First-principles data

Task: estimate the PBEsol ΔSCF on r2SCAN+rVV10 geometries result for a surface Ga atom (bonded to 3 O, and to Cl of the adsorbate; level with the adsorbate-free surface's top heavy atom) beside reacted BCl3 (split into BCl2 (on Ga and O) and Cl (on Ga)) on bare (010)-oriented β-Ga2O3 surface (θ = 0.73 nm⁻²) (remark: its lab check passed, but had no case like this; the surface is metastable, as it has a lower form; its calibration, in a metal, may not carry over; other products may be lower).
Answer: BE(Ga 2p3/2) relative to E_vac of the surface prior to adsorption (single-line experimental calibration) 1123.95 eV

Task: estimate the PBEsol ΔSCF on r2SCAN+rVV10 geometries result for a surface Ga atom (bonded to H and 3 N; 0.2 Å above the adsorbate-free surface's top heavy atom) beside the adsorbed product of the step H2 → H* + H* (H2 dissociates at a bond to H) on clean GaN(10-10) (θ = 1.01 nm⁻²) (remark: its lab check passed, but had no case like this; its calibration, in a metal, may not carry over; the product may have lower forms).
Answer: BE(Ga 2p3/2) relative to E_vac of the surface prior to adsorption (single-line experimental calibration) 1121.75 eV